{"formula": "Ni3Ag6In2", "sg": "No. 12", "xc": "BEEF-vdW", "density of states N(E) averaged over approximately EF ± 0.4 eV [states/eV per atom]": 0.507}